- tetragonal ZrHfLaNaO6 [I-4, tetragonal]: GGA-PBE formation energy -3.23 eV per atom